DFT results

With r2SCAN + spin-orbit coupling, we obtain for Fe6 Ge1 Si1 in P4/mmm a mL(Si) with spins along the c direction of -0.003 μ_B and an orbital moment per Si atom (M ∥ a) of -0.003 μ_B.

Calculations on Au1 Co1 Cs2 I6 in Fmmm with r2SCAN+U+rVV10 yield an EFG asymmetry parameter η at the Cs site of 0.14.